According to HSE06+D3, C₄H₈N₂O₂Se (P-1) (uniaxial strain ∥ [010]: +1.5%) (remark: doubtful: the differences between the cells may be largely numerical noise or rounding) has a strain energy of -0.032 meV atom⁻¹.
At the GFN1-xTB (tight binding) level, laitakarite (Bi4Se3) (R-3m) (-2% biaxial strain in the (10-10) plane) shows a strain energy of 5.557 meV atom⁻¹ and an average in-plane stress (tensile positive) of -1.579 GPa.
According to MACE-MPA-0 (machine-learned potential), MnCo₂Zn₃ (Cmmm) (+0.5% (001) biaxial strain) has a strain energy of 0.207 meV atom⁻¹ and an average in-plane stress (tensile positive) of 0.537 GPa.
According to DFT-PBEsol, 2H-Ge ([0001]–[1-100] shear strain: +4.5%) has a strain energy of 5.402 meV atom⁻¹ and a shear stress component of 1.697 GPa.
According to MACE-MPA-0 (machine-learned potential), TiTaPt₂AlCu₃ (Pmm2) (-1% (001) biaxial strain) has a strain energy of 1.450 meV atom⁻¹ and an average in-plane stress (tensile positive) of -1.626 GPa.
According to PET-OMAD-S (machine-learned potential), InBi₂ (P6/mmm) (uniaxial strain ∥ [1-100]: +1.6%) has a strain energy of 0.221 meV atom⁻¹ and a uniaxial stress σ (positive in tension) of 0.148 GPa.
According to MACE-MPA-0 (machine-learned potential), HfWN₂ (P-6) (+1.6% (10-10) biaxial strain) has a strain energy of 3.079 meV atom⁻¹ and an average in-plane stress (tensile positive) of 3.255 GPa.
At the PET-MAD-S 1.6 (machine-learned potential) level, InGa₂Sc₃N₆ (Amm2) (+2% (001) biaxial strain) shows a strain energy of 6.913 meV atom⁻¹ and an average in-plane stress (tensile positive) of 4.290 GPa.
According to PET-OMat-S (machine-learned potential), FeAuSb₄ (P2/m) ((001)-plane biaxial strain: +3%, cell clamped out of plane) has a strain energy of 18.45 meV atom⁻¹ and an average in-plane stress (tensile positive) of 3.918 GPa.
According to rVV10, C₁₈H₁₈Cl₂N₂O₂ (P-1) ((010)-plane biaxial strain: -3%, cell clamped out of plane) has a strain energy of 1.882 meV atom⁻¹ and an average in-plane stress (tensile positive) of -1.169 GPa.
At the GFN1-xTB (tight binding) level, Si₂C₃ (Imma) (+1.6% (010) biaxial strain) shows a strain energy of 12.38 meV atom⁻¹ and an average in-plane stress (tensile positive) of 10.63 GPa.
According to PET-OMat-S+D3(BJ) (machine-learned potential), In₃GaS₄ (Cm) (+2% (100) biaxial strain) has a strain energy of 5.938 meV atom⁻¹ and an average in-plane stress (tensile positive) of 1.835 GPa.
According to PET-OMat-S (machine-learned potential), TaRhCoZn (F-43m) (+2.4% (110) biaxial strain) has a strain energy of 14.14 meV atom⁻¹ and an average in-plane stress (tensile positive) of 6.300 GPa.
At the DFT-r2SCAN level, TaNbN (Cm) ((001)-plane biaxial strain: +1.5%, cell clamped out of plane) (remark: doubtful) shows a strain energy of 11.41 meV atom⁻¹.
According to PET-OMat-S (machine-learned potential), SrCa₄Ag₅ (P4/mmm) (+1% (001) biaxial strain) has a strain energy of 0.725 meV atom⁻¹ and an average in-plane stress (tensile positive) of 0.439 GPa.
According to DFT-HSE06, BaNiO₂ (Cmcm) (+2.4% (100) biaxial strain) (remark: doubtful: two programs disagree under PBEsol) has a strain energy of 9.332 meV atom⁻¹.
According to PET-OMat-S (machine-learned potential), PdPtNi₄B₂ (Amm2) (+0.8% (001) biaxial strain) has a strain energy of 0.856 meV atom⁻¹ and an average in-plane stress (tensile positive) of 1.664 GPa.
At the PET-MAD-S 1.6 (machine-learned potential) level, La₃CuZrS₇ (P6₃) ((10-10)-plane biaxial strain: +2.4%, cell clamped out of plane) (remark: doubtful) shows a strain energy of 9.757 meV atom⁻¹ and an average in-plane stress (tensile positive) of 2.571 GPa.
According to DFT-r2SCAN, RuFeP₄ (P2/m) (+2% (001) biaxial strain) has a strain energy of 15.14 meV atom⁻¹ and an average in-plane stress (tensile positive) of 8.760 GPa.
According to SevenNet-0 (machine-learned potential), Zr₃Pd₂NiAl₃ (P-62m) (uniaxial strain ∥ [11-20]: -1%) has a strain energy of 0.116 meV atom⁻¹ and a uniaxial stress σ (positive in tension) of -0.220 GPa.
At the SevenNet-0 (machine-learned potential) level, Ta₂SnSe₄ (Imm2) (+3.6% (100) biaxial strain) shows a strain energy of 13.10 meV atom⁻¹ and an average in-plane stress (tensile positive) of 2.174 GPa.
At the DFT-r2SCAN level, CsSnBr3 (P4/mbm) (+1.5% biaxial strain in the (001) plane) shows a strain energy of 1.897 meV atom⁻¹ and an average in-plane stress (tensile positive) of 0.564 GPa.
At the DFT-PBEsol level, RbAuF₆ (R-3) ((0001)-plane biaxial strain: +1%, cell clamped out of plane) shows a strain energy of -0.386 meV atom⁻¹ and an average in-plane stress (tensile positive) of 0.331 GPa.
At the PET-OMat-S (machine-learned potential) level, ReSTe (F-43m) (+2% (111) biaxial strain) shows a strain energy of 8.167 meV atom⁻¹ and an average in-plane stress (tensile positive) of 2.952 GPa.